At the RPBE ΔSCF on r2SCAN+rVV10 geometries level, an I atom (bonded to Si, and to Ti of the surface; one of 2 alike) of intact adsorbed SiH2I2 on bare, unpassivated (001) surface of the C54 polymorph of TiSi2 (surface coverage 0.64 nm⁻²) (remark: its lab check passed, but had no case like this; the thin slab distorts; the surface is metastable, as it has a lower form; at best metastable, as a reacted form is lower) shows an E_B(I 3d5/2) (E_F = 0, calibrated to one experimental line) of 620.78 eV.
According to r2SCAN ΔSCF on r2SCAN+rVV10 geometries, an I atom (in I3Ti; bonded to Ti, and to Al and 2 Ru of the surface) of reacted TiI4 (split into I3Ti (on Al and Ru) and I (on Al and Ru)) on clean (110) surface of RuAl (surface coverage 1.00 nm⁻²) (remark: its lab check passed, but had no case like this; other products may be lower) has an E_B(I 3d5/2) (E_F = 0, calibrated to one experimental line) of 619.84 eV.